Formula	Case	Method	Surface energy [J/m2]
corundum-type Ga2O3	(01-12) slab	DFT (r2SCAN)	1.54